* Si, substitutional Co atom, charge 0, spin 1/2, about C3v symmetry, nucleus: Si with 4 Si at 2.35 to 2.38 Å, 3.81 Å from the atom with the most spin, mean of 6 alike: HSE06 hybrid DFT (remark: not fully relaxed; may be spin-contaminated) spin-up minus spin-down electron count in the atom's Voronoi cell -0.023 electrons, integrated p spin density inside the atomic PAW sphere -0.009 electrons, d-projected spin magnetization within the atom's PAW sphere -0.001 electrons
* ferroelectric orthorhombic HfO2, H in an interstitial position, charge 0, spin 1/2, about C1 symmetry, nucleus: Hf with 7 O at 2.05 to 2.22 Å, 4.6 Å from the atom with the most spin: HSE06 hybrid DFT (remark: this charge is never the stable one; the electron may be partly the host's own) spin-up minus spin-down electron count in the atom's Voronoi cell 0.014 electrons, s-orbital spin population in the atom's PAW sphere 0.001 electrons, integrated p spin density inside the atomic PAW sphere 0.001 electrons, d-projected spin magnetization within the atom's PAW sphere 0.013 electrons
* 4H-SiC (space group P63mc), B on C's site next to a vacancy of C, 4H polytype, charge 0, spin 1/2, on the quasi-cubic site of C and the quasi-cubic site of C, about C1 symmetry, nucleus: Si with 3 C at 1.87 to 1.92 Å, 3.21 Å from the atom with the most spin: DD-PBE0 on HSE06 geometries spin-up minus spin-down electron count in the atom's Voronoi cell 0.171 electrons
* quartz (SiO2) (space group P3_221, No. 154), N replacing O neighboring N replacing O, charge -1, spin 1/2, about C1 symmetry, nucleus: Si with 3 O at 1.63 Å and 1 N at 1.67 Å, 1.67 Å from the atom with the most spin: DD-PBE0 on HSE06 geometries (remark: HSE06, which gave the structure, may spread the hole too far) spin-up minus spin-down electron count in the atom's Voronoi cell 0.014 electrons